DFT results

r2SCAN gives Hf3TiN4Se2 [Cm] an average distance between Ti and its 4 nearest neighbours of 2.011 Å and an average distance between Hf and its 4 nearest neighbours of 2.140 Å. LDA gives a neutral native antimony interstitial (Sb_i) in InGaAsSb [I212121] (32-atom simulation cell) a computed E_gap (HOMO-LUMO) of 0.000 eV. r2SCAN predicts that a neutral missing zinc atom (v_Zn) (next to 1 Ir, 1 La and 12 Zn) in LaIrZn11 [P-1] (26-site supercell, all Δμ = 0 relative to the elemental phases) has a formation energy E_f of 1.05 eV. PET-OMAD-S (machine-learned potential) gives PdCuAgAu5 [C2/c] an isotropic aggregate V_S of 1.398 km s⁻¹ and a Debye temperature (elastic) of 187.5 K. HSEsol predicts that the Mg4In4Sn(001) surface [I4/mmm] (slab thickness = 6.6 Å) (remark: doubtful: it includes the strain energy of another functional's geometry) has a specific surface energy of 0.70 J m⁻². rev-vdW-DF2 predicts that InSiTe3 [P-31m] has a V/N of 31.3 Å^3/atom. HSE06 predicts that iron incorporated on the molybdenum sublattice (Fe_Mo) in WMoRuNi [Pmm2] (1 of 8 replaced) has a DOS near E_F (about ±0.4 eV) of 0.649 states/eV per atom. HSE06 gives a (110) film of Co3Pt2Al (t_film ≈ 8 Å, surface ∥ parent {110}_tet, Cu replacing the outermost Al) an electron work function of 4.79 eV. HSE06 gives the (110) surface of LiGaO2 [I-42d] (6.3 Å film) a specific surface energy of 1.32 J m⁻². r2SCAN gives Hf4Ni4Bi3Sb [Fmm2] (remark: doubtful: the average over energy may be far from the value at the Fermi level itself, and can even change the other way) a DOS near E_F (about ±0.4 eV) of 0.544 states/eV per atom. r2SCAN+SOC gives tantalum incorporated on the germanium sublattice (Ta_Ge) in A15 Mo3Ge [Pm-3n] (1 of 8 replaced) a DOS near E_F (about ±0.4 eV) of 0.522 states/eV per atom. BEEF-vdW predicts that Fr3RbCuAg3 [Fmmm] (remark: doubtful: it includes the strain energy of another functional's geometry) has an E_mix (ref. Fr3RbAg4 and Fr3RbCu4, both Pmmm) of 1.524 meV/atom. PBEsol predicts that Ti3PdNi2 [P4/mmm] has an elastic stiffness coefficient c33 of 224.3 GPa, an elastic stiffness coefficient c44 of 70.30 GPa, a ν_VRH of 0.394, a speed of sound (longitudinal, polycrystalline) of 5.446 km s⁻¹, an isotropic aggregate V_S of 2.276 km s⁻¹ and a Debye temperature (elastic) of 320.7 K. LDA predicts that CsTaAsPO8 [Cm] (remark: doubtful) has a hole effective mass (harmonic mean over directions) of 4.261 mₑ. mBEEF predicts that the RuRhPtAl3(010) surface [Amm2] (slab thickness = 6.2 Å) has a computed energy gap of 0.00 eV. HSE06 gives VNi3 [P63/mmc] (remark: doubtful: it includes the strain energy of another functional's geometry) a ΔE_f of -0.09 eV atom⁻¹.